Simulation summary

With r2SCAN, we obtain for F on N's site in wurtzite GaN in P63mc (charge 0, atom: Ga with 3 N at 1.99 to 2.06 Å, 2.8 Å from the defect) a QTAIM atomic charge of Ga in the ground state of 0.99 e and a change in Ga Bader charge relative to the perfect crystal of -0.62 e.
Calculations on a surface Ga atom (bonded to 3 O, and to C of the adsorbate; 1.1 Å below the adsorbate-free surface's top heavy atom) beside intact adsorbed C2H4 on a-InGaZnO4 (6.9 OH/nm²) (adsorbate coverage of 0.86 per nm²) with r2SCAN on r2SCAN+rVV10 geometries (remark: one small patch, and a learned potential made the glass; the surface is metastable, as it has a lower form; a bond of the surface opens) yield a Q_Bader of Ga (ground state) of 1.69 e and a Bader charge on core-ionised Ga, counting the hole's positive charge of 2.03 e.